{"compound": "MgZrRhAl", "space_group": "#216", "system": "neutral antisite Rh on the Mg sublattice (Rh_Mg), 32-site supercell", "method": "PBEsol+D3(BJ)-ATM", "computed max. energy gap near EF [eV]": 0.263, "computed electronic gap between occupied and empty levels [eV]": 0.000}